Calculated properties

[SCAN] FeMnCdPb in No. 99, at 6 GPa: density of electronic states g(E) within roughly 0.2 eV on either side of the Fermi level = 0.562 states/eV per atom, average Fermi velocity = 3.698 10⁵ m/s, spin polarisation of the electronic states near the Fermi level = -51.95 %, highest spin moment of any atom = 3.823 Bohr magnetons
[rev-vdW-DF2] Ge2InGaTe5 in P3m1, +2.25% biaxial strain in the (0001) plane (remark: doubtful): density of electronic states g(E) within roughly 0.2 eV on either side of the Fermi level = 0.335 states/eV per atom
[r²SCAN] PdAuAgPb in No. 166, at 5 GPa: density of electronic states g(E) within roughly 0.2 eV on either side of the Fermi level = 0.303 states/eV per atom
[vdW-DF-C09] Ge2Si3C3Sn2 in P3m1: density of electronic states g(E) within roughly 0.2 eV on either side of the Fermi level = 0.213 states/eV per atom
[GGA-PBEsol] Y₂AlSi₂ in No. 71, +4.5% uniaxial strain along [010]: density of electronic states g(E) within roughly 0.2 eV on either side of the Fermi level = 0.491 states/eV per atom, energy relative to the unstrained structure = 10.19 meV/atom, σ (uniaxial, tension positive) = 4.302 GPa
[GGA-PBEsol] ordered ReS₀.₅Se₁.₅, 2D slab: density of electronic states g(E) within roughly 0.2 eV on either side of the Fermi level = 0.231 states/eV per atom
[PBE+D3(BJ)] FeTaP₂I₂ in No. 187, +1.6% biaxial strain in the (0001) plane: density of electronic states g(E) within roughly 0.2 eV on either side of the Fermi level = 0.672 states/eV per atom, spin polarisation of the electronic states near the Fermi level = -40.02 %, highest spin moment of any atom = 1.495 Bohr magnetons, mean in-plane stress σ∥ (positive = tensile) = 2.034 GPa
[GGA-PBE] MoNi2Sn in Fm-3m, +1.5% biaxial strain in the (001) plane, other dimensions held: density of electronic states g(E) within roughly 0.2 eV on either side of the Fermi level = 0.991 states/eV per atom, average Fermi velocity = 2.275 10⁵ m/s, spin polarisation of the electronic states near the Fermi level = 37.94 %, highest spin moment of any atom = 0.914 Bohr magnetons